Simulation summary

1. Lu5ScWO12 (P1), on the lattice of YLu5WO12: HSE06 theoretical minimum direct energy gap 4.553 eV
2. ZnCdHg2Te4 (P-42m): PET-OMAD-S+D3(BJ) (machine-learned potential) arithmetic mean of the Voigt and Reuss shear moduli 13.64 GPa, VRH-averaged elastic modulus E 37.31 GPa, C11 57.73 GPa, C12 41.89 GPa, C13 42.09 GPa, C33 56.46 GPa
3. Nb3Ta2Mo intermetallic (Amm2): r²SCAN near-Fermi-level density of states (DOS, window half-width ≈ 0.2 eV) 1.128 states/eV per atom, orientationally averaged unscreened plasma frequency 7.108 eV, bulk resistivity × MFP, directional mean 5.666 10⁻¹⁶ Ω m²
4. InAl2P2N (Imm2): PBEsol transverse elastic wave velocity in the polycrystal 3.626 km s⁻¹, θ_D from the mean sound velocity 457.9 K